Compound  Symmetry  Method  Remark  Heat of formation [eV/atom]
LiBaSH  P4/nmm, no. 129  RPA@r2SCAN  -  -1.37
K2MgCdBi2  P-4m2  vdW-DF-C09  -  -0.46
NiAgIn$_4$  P4/mmm, no. 123  HSE06  -  -0.11
Co$_2$AuCu  P4/mmm, no. 123  r2SCAN  -  0.16
CaIrGa$_3$  I4mm, no. 107  HSE06  doubtful: it includes the strain energy of another functional's geometry  -0.54
MgYScAl  F$\bar{4}$3m, no. 216  rSCAN  -  -0.32
AlNbO$_4$ (aluminum niobate)  P2$_1$2$_1$2, no. 18  r2SCAN  -  -3.01
CaAl$_3$  Fm$\bar{3}$m, no. 225  PBEsol  -  0.00
BaPdGa  P4/nmm, no. 129  optB88-vdW  doubtful: it includes the strain energy of another functional's geometry  -0.63
SrAgGa$_3$  I4mm, no. 107  rSCAN  doubtful: it includes the strain energy of another functional's geometry  -0.41
TiRuRhAl  F-43m  LDA  -  -0.97
ZrCu4ZnAl2  P4/mmm  PBEsol  -  -0.23
Mn2GeSe4  Cmmm  TM  not the ground state; doubtful: it includes the strain energy of another functional's geometry  -0.36
Al$_4$TiGeO$_{10}$  Amm2, no. 38  MACE-MPA-0 (machine-learned potential)  -  -2.91
MoWReS$_5$Te  Cm, no. 8  HSE06+D3(BJ)  -  -0.73
InAsSnS  R3m, no. 160  PET-OMat-S (machine-learned potential)  -  -0.21